Computed values

Formula  System  Functional  Remark  Result
reaction MoCp(CO)2(NO)* → Mo(CO)2(NO)* + (Cp)* on Mo(110) precovered with 11.4 H per nm²  supercell area of 1.75 nm²  harmonic transition-state theory on rev-vdW-DF2  this method missed its lab check on clean surfaces' barriers; an adsorbed state may be short-lived; DFT didn't follow the whole path; may be too fast, as any rise to the separated fragments isn't counted  log10(kf/s⁻¹) at 200 °C -31.6; log10(kf/s⁻¹) at 300 °C -23.7; log10(kf/s⁻¹) at 400 °C -18.1
the reaction PhEt* → cyclo[C(CHCH3)CHCHCHCHCH]* + H* on Ru(10-11)  PhEt: ethylbenzene  harmonic transition-state theory on r2SCAN+rVV10//rev-vdW-DF2  the same calculation in rev-vdW-DF2 missed its lab check on barriers  log10(kf/s⁻¹) at 200 °C 12.9; log10(kf/s⁻¹) at 300 °C 13.0; log10(kf/s⁻¹) at 400 °C 13.0; log10 of the backward rate constant in site⁻¹ s⁻¹ at 300 °C and unit coverages 6.2; log10 of the probability of reaction per surface impingement from the gas at 300 °C 0.0
CH2OH(ads) → CH2(ads) + OH(ads) on mixed-terminated (Al/Rh) RhAl(110)  -  harmonic transition-state theory on optB88-vdW//rev-vdW-DF2  the same calculation in rev-vdW-DF2 missed its lab check on barriers  log10(kf/s⁻¹) at 200 °C 8.6; log10(kf/s⁻¹) at 300 °C 9.5; log10(kf/s⁻¹) at 400 °C 10.0; log10 of the backward rate constant in site⁻¹ s⁻¹ at 300 °C and unit coverages 5.1
the reaction CH4* → CH3* + H* on Al-terminated Al3Ta(110)  -  harmonic transition-state theory on RPBE//rev-vdW-DF2  -  log10(kf/s⁻¹) at 200 °C -7.0; log10(kf/s⁻¹) at 300 °C -3.9; log10(kf/s⁻¹) at 400 °C -1.8; log10 of the backward rate constant in site⁻¹ s⁻¹ at 300 °C and unit coverages 2.8; log10 of the probability of reaction per surface impingement from the gas at 300 °C -17.0
CH3C(CH2)N(ads) → CH3CN(ads) + CH2(ads) on mixed-terminated (Ni/Si) NiSi(111)  -  harmonic transition-state theory on rev-vdW-DF2  this method missed its lab check on barriers; the surface itself rearranges  log10(kf/s⁻¹) at 200 °C -3.6; log10(kf/s⁻¹) at 300 °C -0.7; log10(kf/s⁻¹) at 400 °C 1.4; log10 of the backward rate constant in site⁻¹ s⁻¹ at 300 °C and unit coverages -0.2
the reaction Co(cyclo[CCHCHCHCH])(Cp)* → Co(Cp)* + cyclo[CCHCHCHCH]* on Co(0001)  -  harmonic transition-state theory on r2SCAN+rVV10//rev-vdW-DF2  the same calculation in rev-vdW-DF2 missed its lab check on barriers; its magnetic state may differ from rev-vdW-DF2's; the saddle has no imaginary mode on a rigid slab  log10(kf/s⁻¹) at 200 °C 5.6; log10(kf/s⁻¹) at 300 °C 7.0; log10(kf/s⁻¹) at 400 °C 7.9
the reaction COH* → OH* + C* on Ir(111)  -  harmonic transition-state theory on r2SCAN+rVV10//rev-vdW-DF2  the same calculation in rev-vdW-DF2 missed its lab check on barriers  log10(kf/s⁻¹) at 200 °C -5.3; log10(kf/s⁻¹) at 300 °C -2.2; log10(kf/s⁻¹) at 400 °C 0.0; log10 of the backward rate constant in site⁻¹ s⁻¹ at 300 °C and unit coverages 4.2
Ti(NH2)I(ads) → TiI(ads) + NH2(ads) on mixed-terminated (N/Ti) TiN(100)  -  harmonic transition-state theory on r2SCAN+rVV10//rev-vdW-DF2  the same calculation in rev-vdW-DF2 missed its lab check on barriers  log10(kf/s⁻¹) at 200 °C -7.0; log10(kf/s⁻¹) at 300 °C -3.6; log10(kf/s⁻¹) at 400 °C -1.1; log10 of the backward rate constant in site⁻¹ s⁻¹ at 300 °C and unit coverages 11.1
reaction Co(tmeda)* → Co(CH3N(CH3)CH2CHN(CH3)CH3)* + H* on Si-terminated CoSi2(111)  tmeda: tetramethylethylenediamine  harmonic transition-state theory on rev-vdW-DF2  this method missed its lab check on barriers; the barrier may be too low, as DFT didn't follow the whole path  log10(kf/s⁻¹) at 200 °C 5.3; log10(kf/s⁻¹) at 300 °C 6.7; log10(kf/s⁻¹) at 400 °C 7.7; log10 of the backward rate constant in site⁻¹ s⁻¹ at 300 °C and unit coverages 4.9
reaction AlH2(dmap)* → AlH(dmap)* + H* on Al-terminated θ-CuAl2(001)  dmap: 1-dimethylamino-2-propoxide  harmonic transition-state theory on optB88-vdW//rev-vdW-DF2  the same calculation in rev-vdW-DF2 missed its lab check on barriers  log10(kf/s⁻¹) at 200 °C 7.0; log10(kf/s⁻¹) at 300 °C 8.1; log10(kf/s⁻¹) at 400 °C 9.0; log10 of the backward rate constant in site⁻¹ s⁻¹ at 300 °C and unit coverages 10.1; log10 of the probability of reaction per surface impingement from the gas at 300 °C 0.0
c-[C(O)CH2CHCHCHCH2CH2CH]* + O* → c-[C(O)CH2CHCHCHCHCH2CH]* + OH* on Cu(111)  -  harmonic transition-state theory on optB88-vdW//rev-vdW-DF2  the same calculation in rev-vdW-DF2 missed its lab check on barriers  200 °C forward rate constant per site at unit coverages, log10(k/s⁻¹) 8.5; 300 °C forward rate constant per site at unit coverages, log10(k/s⁻¹) 9.3; 400 °C forward rate constant per site at unit coverages, log10(k/s⁻¹) 9.9; log10 of the backward rate constant in site⁻¹ s⁻¹ at 300 °C and unit coverages 5.9
dissociation of adsorbed SiClI3 into SiClI2* and I* on Si-terminated t-MoSi2(112) (tetragonal)  -  harmonic transition-state theory on optB88-vdW//rev-vdW-DF2  the same calculation in rev-vdW-DF2 missed its lab check on barriers; an adsorbate has partly split; the saddle is mainly another motion than the bond's breaking; further bonds break past the saddle  log10(kf/s⁻¹) at 200 °C 11.4; log10(kf/s⁻¹) at 300 °C 11.6; log10(kf/s⁻¹) at 400 °C 11.8
dissociation of adsorbed SiH2 into SiH* and H* on Si-terminated t-WSi2(112) (tetragonal)  -  harmonic transition-state theory on rev-vdW-DF2  this method missed its lab check on barriers; the barrier may be too low, as DFT didn't follow the whole path  log10(kf/s⁻¹) at 200 °C 7.1; log10(kf/s⁻¹) at 300 °C 8.1; log10(kf/s⁻¹) at 400 °C 8.8; log10 of the backward rate constant in site⁻¹ s⁻¹ at 300 °C and unit coverages 6.5
conversion of adsorbed MoOCl4 and adsorbed SiCl3 into adsorbed MoOCl3 and adsorbed SiCl4 on Si-terminated Mo3Si(110)  -  harmonic transition-state theory on RPBE//rev-vdW-DF2  -  200 °C forward rate constant per site at unit coverages, log10(k/s⁻¹) 1.3; 300 °C forward rate constant per site at unit coverages, log10(k/s⁻¹) 3.2; 400 °C forward rate constant per site at unit coverages, log10(k/s⁻¹) 4.6; log10 of the backward rate constant in site⁻¹ s⁻¹ at 300 °C and unit coverages 8.0
elementary step CHCCHCCH* → CHCCHCC* + H* at the Al/Co-terminated (110) surface of CoAl  -  harmonic transition-state theory on r2SCAN+rVV10//rev-vdW-DF2  the same calculation in rev-vdW-DF2 missed its lab check on barriers; the slab's lower magnetic state isn't used  log10(kf/s⁻¹) at 200 °C 5.3; log10(kf/s⁻¹) at 300 °C 6.7; log10(kf/s⁻¹) at 400 °C 7.7; log10 of the backward rate constant in site⁻¹ s⁻¹ at 300 °C and unit coverages 4.8
Pt(CH3)* + H* -> Pt* + CH4* on platinum(111)  -  harmonic transition-state theory on r2SCAN+rVV10//rev-vdW-DF2  the same calculation in rev-vdW-DF2 missed its lab check on barriers; the saddle is only one stage's, and another may be higher; DFT didn't follow the whole path  200 °C forward rate constant per site at unit coverages, log10(k/s⁻¹) 6.2; 300 °C forward rate constant per site at unit coverages, log10(k/s⁻¹) 7.5; 400 °C forward rate constant per site at unit coverages, log10(k/s⁻¹) 8.4; log10 of the backward rate constant in site⁻¹ s⁻¹ at 300 °C and unit coverages 11.2
scission of SiHI* into SiH* and I* on the (100) face of the δ phase of Ni2Si terminated by Ni (axes b < a < c)  -  harmonic transition-state theory on r2SCAN+rVV10//rev-vdW-DF2  the same calculation in rev-vdW-DF2 missed its lab check on barriers  log10(kf/s⁻¹) at 200 °C 8.4; log10(kf/s⁻¹) at 300 °C 9.1; log10(kf/s⁻¹) at 400 °C 9.6; log10 of the backward rate constant in site⁻¹ s⁻¹ at 300 °C and unit coverages 5.2
splitting of Al(CH3)3F* into Al(CH3)2F* and CH3* on Al-terminated γ-TiAl(110)  -  harmonic transition-state theory on RPBE//rev-vdW-DF2  -  log10(kf/s⁻¹) at 200 °C 8.2; log10(kf/s⁻¹) at 300 °C 8.8; log10(kf/s⁻¹) at 400 °C 9.3; log10 of the backward rate constant in site⁻¹ s⁻¹ at 300 °C and unit coverages 7.4
reaction Ti(CH3)2Cp2* → Ti(CH2)(CH3)Cp2* + H* on Si-terminated C54-TiSi2(111)  -  harmonic transition-state theory on RPBE//rev-vdW-DF2  the reactant is unbound in this method, so this means little  log10(kf/s⁻¹) at 200 °C 4.3; log10(kf/s⁻¹) at 300 °C 5.7; log10(kf/s⁻¹) at 400 °C 6.6
Mo(NH)Cl2(ad) → MoNCl2(ad) + H(ad) on β-Mo2N(001) (Mo/N-terminated)  -  harmonic transition-state theory on r2SCAN+rVV10//rev-vdW-DF2  the same calculation in rev-vdW-DF2 missed its lab check on barriers; the barrier may be too low, as DFT didn't follow the whole path  log10(kf/s⁻¹) at 200 °C 4.1; log10(kf/s⁻¹) at 300 °C 5.6; log10(kf/s⁻¹) at 400 °C 6.6; log10 of the backward rate constant in site⁻¹ s⁻¹ at 300 °C and unit coverages 4.3
SiH3SiH2(a) → SiH3(a) + SiH2(a) at the Si-terminated TaSi2(10-12) surface  -  harmonic transition-state theory on optB88-vdW//rev-vdW-DF2  the same calculation in rev-vdW-DF2 missed its lab check on barriers; only an estimate, as no saddle converged  log10(kf/s⁻¹) at 200 °C 11.1; log10(kf/s⁻¹) at 300 °C 11.4; log10(kf/s⁻¹) at 400 °C 11.5; log10 of the backward rate constant in site⁻¹ s⁻¹ at 300 °C and unit coverages 7.5
the reaction Rh(acac)3* → Rh(acac)2* + acac* on Rh(111) precovered with 7.6 H per nm²  1.57 nm² cell, acac: acetylacetonate  harmonic transition-state theory on optB88-vdW//rev-vdW-DF2  the same calculation in rev-vdW-DF2 missed its lab check on clean surfaces' barriers; no saddle, and the path may rise further; may be too fast, as any rise to the separated fragments isn't counted  log10(kf/s⁻¹) at 200 °C 0.7; log10(kf/s⁻¹) at 300 °C 2.9; log10(kf/s⁻¹) at 400 °C 4.5
reaction Ir(CH3C(O)CHC(CH2)O)(acac)2* → Ir(acac)2* + CH3C(O)CHC(CH2)O* on Si-terminated IrSi(011) (axes b < a < c)  acac: acetylacetonate  harmonic transition-state theory on rev-vdW-DF2  this method missed its lab check on barriers; the barrier may be too low, as DFT didn't follow the whole path; DFT didn't follow the whole path  log10(kf/s⁻¹) at 200 °C 0.9; log10(kf/s⁻¹) at 300 °C 3.0; log10(kf/s⁻¹) at 400 °C 4.4; log10 of the backward rate constant in site⁻¹ s⁻¹ at 300 °C and unit coverages -18.6
the reaction SiHOC(CH3)(CHC(CH3)(O))* → acac* + SiH* on Si-terminated PtSi(011) (axes b < a < c)  acac: acetylacetonate  harmonic transition-state theory on optB88-vdW//rev-vdW-DF2  the same calculation in rev-vdW-DF2 missed its lab check on barriers; a much lower path may exist  log10(kf/s⁻¹) at 200 °C -1.3; log10(kf/s⁻¹) at 300 °C 1.5; log10(kf/s⁻¹) at 400 °C 3.5; log10 of the backward rate constant in site⁻¹ s⁻¹ at 300 °C and unit coverages 4.8